First-principles data

[HSE] hexagonal gallium nitride, complex formed by Ca incorporated on the Ga sublattice and B incorporated on the Ga sublattice, charge 0, spin 1/2, about Cs symmetry, nucleus: Ga with 4 N at 1.95 Å, 3.46 Å from the atom with the most spin (remark: the isotropic part lacks core polarization): isotropic hyperfine parameter a(⁶⁹Ga) = -8.88 MHz, anisotropic part (A∥ − a_iso)/2 of the ⁶⁹Ga hyperfine interaction = 0.48 MHz